Calculated properties

- rhombohedral MgZnAl$_4$O$_8$ (R-3m): DFT (r2SCAN) V/N 9.4 A^3/atom
- (201)-oriented orthorhombic LaNiGa surface (Pnma), no spin: DFT (r2SCAN) surface energy σ 1.11 J m-2
- orthorhombic NaBa$_2$La$_5$Zn$_{16}$Al$_8$ (Pmmm): r2SCAN+rVV10 modulus of elasticity in shear 31 GPa, tensile modulus 79 GPa
- LiAgO (I4/mmm): DFT (r2SCAN) D$_{calc}$ 5.49 g/cc, energy relative to the most stable decomposition products -6 meV per atom, cohesive energy 3.55 eV per atom